an Al vacancy close to the SiO2/Al0.25Ga0.75N interface for the two polar orientations of Al0.25Ga0.75N (1.4 Å into the Al0.25Ga0.75N from interface 2, the N face, (000-1), of Al0.25Ga0.75N against SiO2, at a site bonded to 4 N) was studied in TASK (remark: one site in one model; shallow levels aren't counted; the defect moves or rebonds away from this site; includes a wider rearrangement of the stack), where its q(E_F = E_VBM), Al0.25Ga0.75N equals 2 e and its stable charge state at the CBM of Al0.25Ga0.75N equals -3 e.